Computed values

HSE06 gives CdSnSbP (Cc) a formation enthalpy of -0.11 eV per atom.
r2SCAN+rVV10 predicts that Be2CdTe3 (Fdd2) has a formation enthalpy of -0.45 eV per atom.
r2SCAN predicts that Pb3CaSe4 (Cmmm) has a formation enthalpy of -1.07 eV per atom.
r2SCAN gives CaHg3Sn (I4mm) a formation enthalpy of -0.23 eV per atom.
r2SCAN+rVV10 predicts that Au2CdGeTeSe3 (Cm) has a formation enthalpy of -0.17 eV per atom.
r2SCAN gives Mn3Fe8Si5 (Pm-3m) a formation enthalpy of -0.21 eV per atom.
r2SCAN gives BeMgSi2P4 (I-4) a formation enthalpy of -0.43 eV per atom.
r2SCAN predicts that Ca3Au3In (Cmcm) has a formation enthalpy of -0.77 eV per atom.
r2SCAN gives NbZr3C2N2 (R-3m) a formation enthalpy of -1.41 eV per atom.
r2SCAN predicts that Th3SmN4 (Pm-3m) has a formation enthalpy of -1.75 eV per atom.
HSE06 gives Ag2HgGeSeS3 (Cm) a formation enthalpy of -0.30 eV per atom.
r2SCAN gives WP4 (C2/c) a formation enthalpy of -0.29 eV per atom.
PBEsol gives V5C2 (C2/c) a formation enthalpy of -0.44 eV per atom.
r2SCAN predicts that SmSr2SbO6 (P21/c) has a formation enthalpy of -2.89 eV per atom.
r2SCAN predicts that PtCo7 (Fm-3m) has a formation enthalpy of -0.01 eV per atom.
r2SCAN predicts that MgCa2Ge2 (C2/m) has a formation enthalpy of -0.64 eV per atom.
r2SCAN+D4 predicts that Si2Se (Cmcm) has a formation enthalpy of -0.20 eV per atom.
r2SCAN+U predicts that Al3FeSr2O8 (P21) has a formation enthalpy of -3.07 eV per atom.
HSE06+D3 gives Mg2SbN3 (Cmcm) a formation enthalpy of -0.48 eV per atom.
r2SCAN+U+rVV10 gives Ga2Mn3O8 (C2/m) a formation enthalpy of -1.97 eV per atom.
r2SCAN+rVV10 gives perovskite MnHoO3 a formation enthalpy of -3.13 eV per atom.
r2SCAN+rVV10 gives ordered InAs0.5P0.5 (P-4m2) a formation enthalpy of -0.35 eV per atom.
r2SCAN gives Dy4Se7 (Pc) a formation enthalpy of -1.96 eV per atom.
r2SCAN predicts that ZnCuKTe2 (Pnma) has a formation enthalpy of -0.62 eV per atom.
PBEsol predicts that Mn11Pd21 (P4/mmm) has a formation enthalpy of -0.18 eV per atom.
r2SCAN predicts that GaNpGe2 (P4/mmm) has a formation enthalpy of -0.40 eV per atom.
r2SCAN gives TbAl3 (R-3m) a formation enthalpy of -0.48 eV per atom.
r2SCAN gives Ti6B (P-31m) a formation enthalpy of -0.04 eV per atom.
r2SCAN gives Cu6Pd (R-3m) a formation enthalpy of -0.01 eV per atom.
r2SCAN+rVV10 predicts that Ga31TiSb24As8 (P1) has a formation enthalpy of -0.24 eV per atom.
r2SCAN predicts that V7PaIn24O56 (Fmm2) has a formation enthalpy of -2.04 eV per atom.
r2SCAN gives L12 TaIr3 (Pm-3m) a formation enthalpy of -0.76 eV per atom.